DFT results

Calculations on tetragonal intermetallic CoNiAl4 [P4/mmm] with r2SCAN (remark: doubtful) yield an energy of mixing from CoAl2 and NiAl2 in the Fm-3m structure of -2.310 meV/atom.